{"compound": "Y3TaO7", "space_group": "C2221", "system": "temperature: 1600", "method": "PET-MAD, by classical dynamics", "mean αL (300–1600 K) from uMLIP molecular dynamics [ppm/K]": 11.1}